Computed values

monoclinic S3SeTe2Zn6 in C2 by AM05 => average electron effective mass 0.13 m_e
orthorhombic CaCl4Sr in Cmmm by r²SCAN+SOC => average electron effective mass 0.58 m_e
tetragonal AlBaGaS4 in P4/nbm by HLE16 => average electron effective mass 0.49 m_e
orthorhombic BaCdMgTe3 in Cmcm by DFT (r2SCAN) => average electron effective mass 0.29 m_e
orthorhombic Ca2O4Pt in Imma by DFT-PBEsol => average electron effective mass 1.05 m_e
trigonal HfS3Se5Sn3 in P3m1 by rVV10 => average electron effective mass 0.47 m_e
K2SrSnS4 in I-42m by r²SCAN+D3(BJ) => average electron effective mass 0.44 m_e
rhombohedral BiLi2O6Ta in R3 by DFT (LDA) => average electron effective mass 0.74 m_e
SrCaO2 in P4/nmm, 2 + 2 superlattice by revTPSS (remark: doubtful) => average electron effective mass 0.52 m_e
rhombohedral AsCl6K2Tl in R3 by DFT (r2SCAN) => average electron effective mass 0.58 m_e
orthorhombic Al2BaTe4 in Cccm by r²SCAN+D4 => average electron effective mass 0.33 m_e
trigonal As2BaSr2 in P-3m1 by hybrid DFT (HSE06) => average electron effective mass 0.63 m_e